DFT results

- perovskite SrTiO3 with 4 Ca for Sr in 8 formula units, one quasi-random cell, (111) film at -2% biaxial strain, space group P1: PBEsol (remark: not checked against measurements) average in-plane stress (tensile positive) -6.4 GPa